DFT results

DFT-PBEsol gives orthorhombic V₂Al₃Fe₆Si in Cmmm a volume of 11.1 Å³/atom.